Sr2Pt3ZnGa4 intermetallic in P-4m2, No. 115 / r²SCAN / color coordinate L*: 83 / CIELAB a* (+ red, − green): 0.00 / b* coordinate in CIELAB colour space: 2 / CIELAB chroma: 2
Ca2Pt7InP3 (calcium platinum indium phosphide) in I-4m2, No. 119 / r²SCAN / color coordinate L*: 78 / CIELAB a* (+ red, − green): 1 / b* coordinate in CIELAB colour space: 4 / CIELAB chroma: 5